First-principles data

HISS run on CaPtGe [P21/c], (001) surface, 7.0 Å film finished: calculated electronic band gap = 0.00 eV
LDA run on tetragonal Fe2SrPAs [I4mm], Sn atom occupying an As lattice site (Sn_{As}), 1 out of 5 (remark: doubtful: it includes the strain energy of another functional's geometry) finished: ΔE_sub = 1.64 eV
Stillinger-Weber (force field) run on orthorhombic cadmium mercury sulfide CdHg2S3 [Cmc2_1] finished: mean atomic volume = 25.0 A^3/atom
r2SCAN run on rhombohedral Sc4RuInGa2 intermetallic [R-3m], Hf atom occupying a Sc lattice site (Hf_{Sc}) (14-fold site), 1 out of 16 finished: a-axis length = 4.753 Å, lattice parameter c = 23.18 Å, mean distance between the dopant and its 14 nearest neighbours = 3.050 Å, volume change per atom = 0.083 %
PET-OMAD-S (machine-learned potential) run on CaZnPH [P63mc] finished: Voigt–Reuss–Hill shear modulus = 51.50 GPa, Young's modulus (Voigt–Reuss–Hill average) = 121.1 GPa, elastic stiffness c11 = 145.1 GPa, elastic stiffness c12 = 26.71 GPa, elastic stiffness c13 = 29.68 GPa, elastic stiffness c33 = 103.4 GPa
PBEsol run on Mn2GeSe4 [I-42m], (101) surface, 15.2 Å film (remark: not the ground state) finished: E_vac − EF = 5.27 eV
LDA run on monoclinic Ga4InP2Sb3 [Cm], Pb atom occupying a Ga lattice site (Pb_{Ga}) (next to 1 P and 3 Sb), 1 out of 12 finished: density of electronic states g(E) within roughly 0.4 eV on either side of the Fermi level = 0.152 states/eV per atom
r2SCAN run on W2Pt4Ni3 intermetallic, slab cut parallel to the (100) plane, thickness: approx. 8 Å, indexing: ordered cell finished: E_vac − EF = 4.27 eV
LDA run on tetragonal CaCsHF2 [P4/mmm], Sr atom occupying a Cs lattice site (Sr_{Cs}), 1 out of 8 (remark: doubtful) finished: total magnetic moment per cell = 0.000 Bohr magnetons, maximum site-projected spin moment = 0.000 Bohr magnetons
PBEsol run on AlAuClBr3, Se atom occupying a Br lattice site (Se_{Br}) (site 2 of 3) in a sheet, 1 out of 18 (remark: doubtful) finished: CBM depth below vacuum = 5.90 eV
HSE06 run on tetragonal silver gallium tin selenide Ag2GaSnSe4 [I-4], neutral Ag-site vacancy (V_{Ag}) (site 2 of 2), cell size N_atoms = 40 finished: density of electronic states g(E) within roughly 0.4 eV on either side of the Fermi level = 0.154 states/eV per atom
r2SCAN+SOC run on hexagonal yttrium niobium nitride YNbN2 [P6_3/mmc] (remark: doubtful: the average over energy may be far from the value at the Fermi level itself, and can even change the other way) finished: density of electronic states g(E) within roughly 0.4 eV on either side of the Fermi level = 0.022 states/eV per atom
HSE12 run on orthorhombic strontium bismuth arsenide SrBiAs [Cmcm], (001) surface plane, film thickness 10.8 Å finished: calculated electronic band gap = 0.00 eV
MACE-MPA-0 (machine-learned potential) run on TeSO4 [Ima2] finished: Voigt–Reuss–Hill shear modulus = 17.75 GPa, Young's modulus (Voigt–Reuss–Hill average) = 45.28 GPa, highest zone-center phonon frequency of the computed cell = 878.8 cm-1, ν (Hill average) = 0.275, longitudinal wave speed cL in a polycrystal = 3.845 km/s, polycrystalline transverse sound velocity = 2.141 km/s
r2SCAN run on hexagonal Cu2Ca2PAs [P-6m2] finished: a-axis length = 4.087 Å, lattice parameter c = 7.918 Å
r2SCAN+rVV10 run on monoclinic SnPbSSe [Pm] finished: calculated largest Eg near the Fermi energy = 0.869 eV, calculated HOMO-LUMO energy gap ΔEHL = 0.869 eV
r2SCAN run on tetragonal ScRhPt2 intermetallic [P4/mmm], neutral Pt-site vacancy (V_{Pt}), cell size N_atoms = 32 finished: mean outward displacement of first-shell atoms from the defect site = -0.036 Å, max. displacement of host atoms = 0.080 Å
PBEsol run on cubic Mn2RuSn intermetallic [F-43m], (110) surface plane, film thickness 6.4 Å finished: surface energy = 2.02 J m-2
HSE06 run on tetragonal PdTl2 intermetallic [I4/mcm], (101) surface plane, film thickness 4.4 Å (remark: doubtful: it includes the strain energy of another functional's geometry) finished: surface energy = 0.54 J m-2
PBEsol run on cubic iridium rhodium copper silicide IrRhCuSi [F-43m], Li atom occupying a Cu lattice site (Li_{Cu}), 1 out of 8 finished: density of electronic states g(E) within roughly 0.4 eV on either side of the Fermi level = 0.414 states/eV per atom
WC run on double perovskite CoCa2TeO6, (010) surface plane, film thickness 5.6 Å finished: net spin moment = 0.30 μB/atom
PBEsol run on tetragonal yttrium rhodium silicide Y2RhSi2 [P4/mbm] finished: mean atomic volume = 18.6 A^3/atom
rSCAN run on Nb2Cr3Si [P63/mmc] finished: density of electronic states g(E) within roughly 0.4 eV on either side of the Fermi level = 0.540 states/eV per atom
r2SCAN run on hexagonal HgO (remark: doubtful: it includes the strain energy of another functional's geometry) finished: formation energy = -0.40 eV per atom; vs lab value: formation enthalpy -90.33 kJ/mol (red, hexagonal, 298 K)
DD-r2SCANH run on tetragonal cesium lithium cadmium telluride CsLiCdTe2 [I-4m2] finished: calculated largest Eg near the Fermi energy = 3.061 eV, calculated HOMO-LUMO energy gap ΔEHL = 3.061 eV
HSEsol+SOC run on Hf3Zr2S2Se8 [Cm] finished: calculated direct band gap = 1.132 eV
LDA run on tetragonal tin telluride Sn3Te [P4/mmm] finished: density of electronic states g(E) within roughly 0.4 eV on either side of the Fermi level = 0.451 states/eV per atom
r2SCAN run on orthorhombic hafnium titanium nitride HfTi3N [Amm2] finished: avg. NN distance (Hf) = 2.216 Å
r2SCAN run on monoclinic cesium thallium chloride Cs2Tl3Cl5 [C2/m], (100) surface plane, film thickness 13.3 Å finished: VBM depth below vacuum = 5.42 eV
LDA run on orthorhombic Nb14RuPt intermetallic [Cmmm] finished: density of electronic states g(E) within roughly 0.4 eV on either side of the Fermi level = 0.964 states/eV per atom
PBEsol run on tetragonal manganese germanide Mn3Ge [I4/mmm], neutral antisite Mn on the Ge sublattice (Mn_{Ge}), cell size N_atoms = 32 finished: mean outward displacement of first-shell atoms from the defect site = -0.053 Å, max. displacement of host atoms = 0.080 Å
r2SCAN run on monoclinic Pt4Au intermetallic [C2/m] finished: a-axis length = 4.840 Å, unit-cell edge length b = 2.787 Å, lattice parameter c = 11.75 Å, volumetric mass density = 20.68 g/cm3, average nearest-neighbour interatomic distance = 2.787 Å, average bond length from Au to its 12 closest atoms = 2.837 Å